formula & system & method & distance from Cr to N (the nearest N) [Å] & stretching force constant between Cr and N (the nearest N) [eV/Å²] & distance from Cr to N (the 2nd to 3rd nearest N) [Å] & stretching force constant between Cr and N (the 2nd to 3rd nearest N) [eV/Å²] & distance from Cr to N (the 4th to 5th nearest N) [Å] & stretching force constant between Cr and N (the 4th to 5th nearest N) [eV/Å²] \\
\hline
wurtzite aluminium nitride & Cr in an interstitial position, q = +3, 3 unpaired spins & HSE06 & 1.93 & 10.8 & 2.07 & 4.1 & 2.15 & 1.7 \\